[VASP (PBEsol with hybrid band edges)] magnesium-doped CuGaSe2 with a dopant concentration of 10^17 cm⁻³, grown at 950 °C with anion and copper shares of 1 and 0.6 respectively (remark: a lower limit): base-10 logarithm of the equilibrium solubility in cm⁻³ = 21.50